DFT results

The band of the Si-O stretch of O bonded to Ru and Si (mixed with the Si-O stretch of OH bonded to Si; one mode per cell) at the reacting site after the step O-Ru(C5H5)* + HCOOH → O-Ru(O2CH)* + CpH (earlier: RuCp2 binds at O-H and loses Cp as CpH) on OH-terminated α-cristobalite SiO2(101) with 4.9 single Si-OH groups per nm² (1.6 nm² supercell) was studied in rev-vdW-DF2 (remark: the product may have lower forms), where its mean length of the stretching bonds equals 1.632 Å.
Within rev-vdW-DF2, the band of the Si-O stretch of OH bonded to Si (one mode per cell) at the reacting site after the step O-H* + SiMe3(NMe2) → O-SiMe3* + HNMe2 on β-Si3N4(0001) with 6.0 OH and 6.0 NH per nm² (1.5 nm² cell) (remark: the product may have lower forms) is found to have a mean length of the stretching bonds of 1.646 Å.
The band of the Ga-O stretch of OH bonded to Ga (the higher in wavenumber of 2 such; one mode per cell) at the reacting site before the step O-H* + TiCl4 → O-TiCl3* + HCl on InGaZnO4 (amorphous, surface OH: 6.9 nm⁻²) (1.2 nm² supercell) was studied in rev-vdW-DF2 (remark: one small patch, and a learned potential made the glass), where its mean length of the stretching bonds equals 1.807 Å.
The band of the antisymmetric C-H stretch of CH3 bonded to N (2 modes per cell) at the reacting site before the step NMe2* → NMe* + CH3* (earlier: NMe2 is adsorbed alone) on pristine Mo(110) (1.1 nm² supercell) was studied in GGA-PBEsol, where its mean length of the stretching bonds equals 1.109 Å.
Within rev-vdW-DF2, the band of the symmetric In-C stretch of CH3 bonded to In (one mode per cell) at the reacting site after the step InMe3 → InMe2* + Me* on pristine Ru(0001) (1.0 nm² supercell) (remark: the product may have lower forms) is found to have a mean length of the stretching bonds of 2.206 Å.
The band of the antisymmetric Hf-O stretch of OH bonded to three Hf (mixed with the antisymmetric Hf-O stretch of OH bonded to two Hf; one mode per cell) at the reacting site after the step O-H* + HfCl4 → O-HfCl3* + HCl on hydroxylated (001) surface of monoclinic HfO2 with 7.6 bridging OH groups per nm² (1.1 nm² supercell) was studied in GGA-PBEsol (remark: the product may have lower forms), where its mean length of the stretching bonds equals 2.224 Å.